Calculated properties

| Formula | Space group | Theory | Remark | Bulk over shear modulus | Longitudinal sound speed [km/s] | Transverse sound speed [km/s] | Mean sound speed [km/s] | Debye temperature [K] | Minimum lattice thermal conductivity [W/(m K)] |
|---|---|---|---|---|---|---|---|---|---|
| Heusler Co2NbSn | - | DFT (r2SCAN) | metallic, and in good metals electrons carry most of the heat | 2.20 | 5.68 | 3.02 | 3.37 | 411 | 1.1 |
| BaSr4Ca2 | C2/m | DFT (r2SCAN) | metallic, and in good metals electrons carry most of the heat | 2.30 | 2.75 | 1.45 | 1.62 | 128 | 0.22 |
| Y3Ag2In4 | C2/m | DFT (r2SCAN) | metallic, and in good metals electrons carry most of the heat | 1.79 | 4.11 | 2.32 | 2.58 | 266 | 0.58 |
| ZnTiF6·6H2O | R-3 | r2SCAN+rVV10 | - | 0.89 | 3.02 | 2.03 | 2.21 | 310 | 0.87 |